Calculated properties

Task: estimate the HSE result for BaAg$_{4}$La (F$\bar{4}$3m).
Answer: formation energy per atom -0.11 eV/atom

Task: estimate the AM05 result for ScCoRhSi2 (I-4m2).
Answer: formation energy per atom -0.95 eV/atom

Q: What does SOGGA give for TiNiSi (P6$_{3}$mc)?
A: The formation energy per atom is -0.90 eV/atom.

Q: What does PET-MAD-S 1.6+D3(BJ) (machine-learned potential) give for Ag$_{2}$CdSnTe$_{4}$ (I$\bar{4}$2m)?
A: The formation energy per atom is -0.24 eV/atom.

Task: estimate the r2SCAN+rVV10 result for In$_{3}$AlSb$_{4}$ (R3m) (remark: doubtful: it includes the strain energy of another functional's geometry).
Answer: formation energy per atom -0.20 eV/atom

Q: What does RPA@r2SCAN give for Zr4BN3 (Pm-3m)?
A: The formation energy per atom is -1.58 eV/atom.

Task: estimate the HSE result for Ba2CrNbS6 (Fm-3m) (remark: not the ground state).
Answer: formation energy per atom -1.49 eV/atom

Task: estimate the PET-OMAD-S+D3(BJ) (machine-learned potential) result for ZnCd2S3 (Cmc21).
Answer: formation energy per atom -0.73 eV/atom

Q: What does GGA-PBEsol give for Zr$_{2}$FeRh (P4/mmm)?
A: The formation energy per atom is -0.51 eV/atom.

Q: What does r²SCAN give for HfTiAg$_{2}$ (P4mm)?
A: The formation energy per atom is -0.07 eV/atom.

Task: estimate the vdW-DF3-opt2 result for Ga$_{6}$N$_{2}$P$_{2}$SbAs (P1) (remark: doubtful: it includes the strain energy of another functional's geometry).
Answer: formation energy per atom -0.22 eV/atom

Q: What does HSE give for γ-magnesium orthogermanate?
A: The formation energy per atom is -2.47 eV/atom.

Q: What does r²SCAN give for Pd$_{4}$In$_{3}$GaSn$_{4}$ (P$\bar{4}$3m)?
A: The formation energy per atom is -0.42 eV/atom.

Q: What does PBEsol+D3 give for BaInP (P3m1) (remark: doubtful: it includes the strain energy of another functional's geometry)?
A: The formation energy per atom is -0.70 eV/atom.

Q: What does GAM give for Pb$_{5}$SeTe$_{4}$ (C2/m)?
A: The formation energy per atom is -0.33 eV/atom.

Task: estimate the GGA-PBEsol result for Au$_{3}$VTe$_{4}$ (P$\bar{4}$3m) (remark: doubtful: two programs disagree under PBEsol).
Answer: formation energy per atom -0.08 eV/atom

Measurements on CaO (cubic, Fm-3m) find a formation enthalpy of -151.9 kcal/mol.
Task: estimate the GGA-PBEsol result for zinc-blende quicklime.
Answer: formation energy per atom -2.84 eV/atom

Task: estimate the r2SCAN+rVV10 result for Pb$_{3}$SnS$_{4}$ (C2/m).
Answer: formation energy per atom -0.67 eV/atom

Task: estimate the r2SCAN+rVV10 result for IrAl$_{5}$ (I4/mcm).
Answer: formation energy per atom -0.47 eV/atom

Task: estimate the MACE-MPA-0 (machine-learned potential) result for ScY$_{2}$Ga$_{2}$N$_{5}$ (R3m).
Answer: formation energy per atom -0.99 eV/atom

Task: estimate the GGA-PBEsol result for LaPdP (P-6m2).
Answer: formation energy per atom -1.33 eV/atom

Q: What does PBEsol+D3(BJ) give for AuCu$_{2}$SbS$_{4}$ (I$\bar{4}$2m) (remark: doubtful: it includes the strain energy of another functional's geometry)?
A: The formation energy per atom is -0.18 eV/atom.

Task: estimate the PET-OMat-S (machine-learned potential) result for MnRhPtGa (F-43m).
Answer: formation energy per atom -0.52 eV/atom

Q: What does GGA-PBEsol give for BiSbNb$_{2}$O$_{8}$ (Cm)?
A: The formation energy per atom is -2.14 eV/atom.